Simulation summary

Mn5Co3 [Cmmm], (100) surface, ending in Mn3Co over Mn2Co2 | r²SCAN | electron work function 4.61 eV
CoRhSe4 [P2/m] | r2SCAN+rVV10 | vertical distance between the top and bottom atoms of a layer 2.86 Å | interlayer spacing in the crystal 5.08 Å | closest interlayer contact distance 3.23 Å
SrB12H12 [P31c], (10-10) surface, ending in H over half a plane of H, BH and BH, from the bulk band edges | HSE | E_vac − E_CBM 1.43 eV
YAlF6 [Fm-3m], Al antisite on the Y site | r2SCAN with HSE06 band edges (remark: further charges may be stable) | unpaired electron number in the q = +1 state 1 | unpaired electron number in the q = 0 state 0.00
Zn3TeSe2 [Cc], Fe atom occupying a Zn lattice site, Wyckoff position 4a (0.03, 0.41, 0.02) | r2SCAN+rVV10 with HSE06 band edges | E_ZPL (electron capture, initial charge +1) 1.72 eV | E_rel (e⁻ capture at q = +1) 0.16 eV | mean phonon energy of the q → q − 1 electron-capture transition with q = +1 21 meV | lower bound to the Huang-Rhys S factor for electron capture at a centre in charge state +1 7.5 | classical barrier height E_b for radiationless electron capture at defect charge +1 3.85 eV | emission peak energy for radiative electron capture in charge state +1 1.56 eV
alpha-Al2O3, C–Ga complex (C_Al–Ga_Al) | PBE0 (remark: C_Al–Ga_Al(-1) has rearranged away from the named sites) | metastable E(0/−1) - E_VBM 5.16 eV
HgCd2O3 (01-12) [R-3m], terminated by Cd over O, from the bulk band edges | r²SCAN | E_vac − E_CBM 4.48 eV
antifluorite K2PtCl6 (1 1 1) [Fm-3m], terminated by KCl3 over Pt | r2SCAN+rVV10 | out-of-plane displacement of outer chlorine atoms (positive away from the slab centre) 0.00 Å | out-of-plane displacement of outer potassium atoms (positive away from the slab centre) -0.26 Å
AlN, Be–vacancy complex (Be_Al–Vac_N) | r²SCAN (remark: at or just beyond a band edge in HSE06) | E(−1/−2) - E_VBM 5.13 eV
Zr0.242Sn0.758Se2 [P-3m1], random substitutional alloy | r2SCAN+rVV10 | mean separation between nearest-neighbor tin and selenium atoms 2.71 Å | mean separation between nearest-neighbor zirconium and selenium atoms 2.71 Å
Cd4SeS3 [Pmn21], native S interstitial, defect formation energy minimized over growth conditions | r2SCAN+rVV10 with HSE06 band edges | defect formation energy at mid-gap 1.45 eV
CaFe2O4-type SrY2O4, Mg atom occupying an Y lattice site, growth environment most conducive to this defect, lattice site 4c (0.08, 0.25, 0.39) | r2SCAN with HSE06 band edges | defect formation energy at mid-gap 0.33 eV
Y4PtS2 (0 1 1) [Cmcm], terminated by Y (out of YS) over S (out of YS) and Y | r²SCAN | surface energy σ 0.90 J/m^2
spinel Er2MgSe4, Se vacancy defect | HSE (remark: further charges may be stable; 4f levels left out) | E(+2/0) - E_VBM 1.99 eV | E_CBM - E(+2/0) 0.19 eV
Al2GeO5 (0 1 0) [Cmcm], terminated by 2 O over 2 Al | r²SCAN | surface energy σ 1.48 J/m^2
CuAu-ordered Ga2AsP [P-4m2], P vacancy | r2SCAN with HSE06 band edges (remark: further charges may be stable) | emission FWHM at room temperature for electron capture in charge state +1 0.36 eV
LuBiO3 (0 0 1) [Pnma], terminated by 2 O over O, from the bulk band edges | HSE | E_vac − E_VBM 5.42 eV
beta-Ga2O3 [C2/m], Al on Ga's site next to C on O's site | HSE (remark: Al_Ga–C_O(+4) has rearranged away from the named sites; Al_Ga–C_O(+2) has rearranged away from the named sites; the host may rearrange around Al_Ga–C_O(+2)) | E(+4/+2) - E_VBM 2.31 eV | E_CBM - E(+4/+2) 1.87 eV
LiMg4Os2H13 [P63/mmc], Mg antisite on the Os site, Δμ from equilibrium with the host's decomposition products | r2SCAN with HSE06 band edges | defect formation energy at mid-gap 2.84 eV
In7GaO12 (2 1 -1) [C2/c], terminated by 3 O over 2 O | r²SCAN | occupied surface-state energy relative to the VBM 0.34 eV | mean tensile surface stress (τ_11 + τ_22)/2 2.0 N/m
Ce2NCl3 [Ibam], (011) surface, ending in Ce over Cl, from the bulk band edges | HSE | E_vac − E_CBM 1.03 eV
TiGeO4 [Cmmm], native Ge interstitial, defect formation energy minimized over growth conditions | r2SCAN with HSE06 band edges (remark: further charges may be stable) | defect formation energy at the valence band maximum (q = +4) -7.17 eV | defect formation energy at the valence band maximum (q = +3) -4.77 eV
CaCu2S2 [P-3m1], Cu on Ca's site | DD-RSH-CAM | E(0/−1) - E_VBM 0.07 eV | E_CBM - E(0/−1) 2.89 eV
Y3Au3Bi4 [I-43d], Zr atom occupying an Y lattice site, defect formation energy minimized over growth conditions | r2SCAN+rVV10 with HSE06 band edges | defect formation energy at mid-gap 0.88 eV